[DFT-r2SCAN] hexagonal Ta3Se4 (P63/m, no. 176): cell volume per atom = 21.7 Å³/atom
[r2SCAN+U] NaTi7V7O24(SO4) (P1): formation enthalpy = -2.72 eV atom⁻¹
[DFT-r2SCAN] NbRuSb half-Heusler: total magnetic moment per atom = 0.00 Bohr magnetons per atom
[DFT-r2SCAN] β-molybdenum diboride (R-3m, no. 166): total magnetic moment per atom = 0.00 Bohr magnetons per atom
[DFT-HSE06] AgCuCdSiSe4 (I-4): computed minimum direct band gap = 1.38 eV
[DFT-r2SCAN] monoclinic MnTa3O6 (C2/m, no. 12), neutral V_O, oxygen-rich environment: defect formation energy = 4.33 eV
[DFT-HSE06] hexagonal Mg15Zn4O19 (P63, no. 173): computed minimum direct band gap = 4.60 eV, density = 3.44 g cm⁻³, energy relative to competing phases = 70 meV per atom
[DFT-PBEsol] Y7Zr8N16 (R-3m): elastic shear modulus = 132 GPa, elastic modulus = 325 GPa